Calculated properties

Crystal; Symmetry; Case; Method; Average DOS within approximately ±0.2 eV of the Fermi level [states/eV per atom]; Spin polarization ratio near the Fermi energy [%]; Highest spin moment of any atom [μB]
Co4Ni5; I4/mmm; (001) facet, film thickness 3.5 Å; r²SCAN; 0.963; -73.94; 2.107